substrate-free HfO2 film 4 cation layers thick, cut parallel to the (001) plane of the monoclinic P21/c crystal, in-plane lattice relaxed, with areas as cut, bare; r²SCAN on r²SCAN+rVV10 geometries (remark: not checked against measurements; the film left that phase as it relaxed, and what it became depends on the search); excess energy per surface area (mean of both faces, relative to the crystal) 1.165 J/m²; energy relative to the bulk monoclinic (P21/c) phase 479.3 meV per cation; magnitude of the difference between its faces' vacuum levels 0.00 eV